Simulation summary

ωB97M-V//ωB97X-D3(BJ) gives the gas-phase dissociation MoO2Et⁻ (rearranged) → Mo(O)Et + O⁻ (remark: not checked against measurements) a dissociation energy at 0 K of 7.91 eV. ωB97M-V//ωB97X-D3(BJ) predicts that the gas-phase dissociation Cu(allyl)2⁻ (rearranged) → Cu(allyl)⁻ (rearranged) + allyl (remark: not checked against measurements) has a dissociation energy at 0 K of 2.78 eV.